Computed values

ωB97X-D3(BJ) predicts that the gas-phase ligand-exchange reaction Rh(acac)(1,5-cod) + SiH2I2 → Rh(1,5-cod)I + SiH2IOC(CH3)(CHC(CH3)(O)) (acac: acetylacetonate, cod: 1,5-cyclooctadiene) has a Rh-I distance (new bond in the first product) of 2.56 Å, a Rh-I Mayer bond order (new bond in the first product) of 0.90, a Hirshfeld charge on the Rh in the first product of 0.31 e, a Si-O distance (new bond in the second product) of 1.72 Å, a Si-O Mayer bond order (new bond in the second product) of 1.44 and a Hirshfeld charge on the Si in the second product of 0.33 e.